According to RPBE ΔSCF on r²SCAN+rVV10 geometries, a C atom (bonded to 3 H and C) of intact adsorbed EtSH on bare Co(0001) slab (coverage 1.19 × 10¹⁴ cm⁻²) (remark: not checked against measurements; at best metastable, as a reacted form is lower; the hole is probably overscreened in this small cell) has a core-level C 1s binding-energy shift (relative to C bonded to 3 H and C in gaseous EtSH, after adding the adsorbate-free surface's work function) of -0.73 eV.

According to transition-state theory with Eckart tunneling on ωB97M-V//ωB97X-D3(BJ), the gas-phase abstraction Hf(N(CH3)2)4 + H → Hf(CH3NCH2)(N(CH3)2)3 + H2 (remark: not checked against measurements) has a log₁₀ of the rate coefficient in cm³ molecule⁻¹ s⁻¹ at 100 °C in the high-pressure limit of -12.0, a log₁₀ of the rate coefficient in cm³ molecule⁻¹ s⁻¹ at 200 °C in the high-pressure limit of -11.7, a log₁₀ of the rate coefficient in cm³ molecule⁻¹ s⁻¹ at 300 °C in the high-pressure limit of -11.4 and a log₁₀ of the rate coefficient in cm³ molecule⁻¹ s⁻¹ at 400 °C in the high-pressure limit of -11.1.

According to DD-PBE0 on r²SCAN+rVV10 geometries, Ba2TiO4 (Cmcm) (remark: functionals give different space groups) has a computed band-gap energy of 3.75 eV.

According to HSE06 on r²SCAN geometries, a Ga atom (bonded to 5 O at 1.89 to 2.03 Å) in amorphous InGaZnO_x (In/Ga/Zn molar ratio 4/2/3) (undefected host, quenched structure no. 4) (remark: such values missed their lab check; a learned potential made the glass) has a ⁷¹Ga quadrupolar coupling constant C_Q of 13.7 MHz.